clean TiN(100), reaction Mo(cht)(CO)3 → C10H7MoO3* + H* (by C-H scission, on the surface's metal atoms; Mo(cht)(CO)3 = tricarbonyl(cycloheptatriene)molybdenum) at a full inhibitor layer of 3-hexyne (bound by hexyne → C6H9* + ½ H2; 2.8 per nm²), less one molecule per cell,, 1.78 nm² cell
functional: rev-vdW-DF2//r2SCAN+rVV10
remark: not checked against measurements; from a constrained structure, not a true saddle; other bonds change too
saddle-point energy relative to the isolated reactants: 0.61 eV
inhibitor-induced shift in transition-state energy (inhibited minus uninhibited surface, each at its best site): 0.77 eV

a-HfO2 with an OH site density of 6.7 sites/nm², reaction HfCl4 → HfCl3* + Cl* at a full inhibitor layer of FC6H4NH2 (bound by FC6H4NH2 + OH* → C6H5NF* + H2O; 3.3 per nm²), 1.19 nm² cell
functional: ωB97M-V//r2SCAN+rVV10
remark: not checked against measurements; one patch of a glass that a learned potential made; the top may be a constrained point on the way into the layer; the top of the way in, as none of the reaction's own was located
saddle-point energy relative to the isolated reactants: -0.02 eV
inhibitor-induced shift in transition-state energy (inhibited minus uninhibited surface, each at its best site): 2.53 eV

clean copper (111) surface, reaction Co(CO)3(NO) → Co(CO)2(NO)* + CO* at a full inhibitor layer of butanethiol (bound by BuSH → C4H9S* + ½ H2; 6.1 per nm²), less one molecule per cell,, 1.48 nm² cell
functional: rev-vdW-DF2//r2SCAN+rVV10
remark: not checked against measurements; the inhibitors move aside, over an unknown barrier; the top may be a constrained point on the way into the layer
saddle-point energy relative to the isolated reactants: 1.26 eV
inhibitor-induced shift in transition-state energy (inhibited minus uninhibited surface, each at its best site): 1.68 eV

clean ruthenium (0001) surface, reaction CoCp2 → Co(C5H5)* + C5H5* (CoCp2 = bis(cyclopentadienyl)cobalt) at a full inhibitor layer of butanethiol (bound by BuSH → C4H9S* + ½ H2; 5.7 per nm²), 1.57 nm² cell
functional: rev-vdW-DF2//r2SCAN+rVV10
remark: not checked against measurements; from a constrained structure, not a true saddle; the inhibitors move aside, over an unknown barrier
saddle-point energy relative to the isolated reactants: 4.68 eV
ΔE‡ (from the adsorbed state): 5.22 eV
inhibitor-induced shift in transition-state energy (inhibited minus uninhibited surface, each at its best site): 5.70 eV

a-SiO2 with an OH site density of 4.1 sites/nm², reaction O-[C3H9Si]* + TiBr4 → O-TiBr3* + [C3H9Si]Br at a full inhibitor layer of (dimethylamino)trimethylsilane (bound by SiMe3(NMe2) + H* → SiC3H9* + C2H7N; 2.8 per nm²), 1.45 nm² cell
functional: HSE06-D3(BJ)//r2SCAN+rVV10
remark: not checked against measurements; one patch of a glass that a learned potential made; the slab has a lower form
saddle-point energy relative to the isolated reactants: 1.35 eV
ΔE‡ (from the adsorbed state): 2.03 eV
adsorbed-product state energy with respect to the isolated reactants: -0.22 eV
overall reaction energy, separated reactants to separated products: -0.34 eV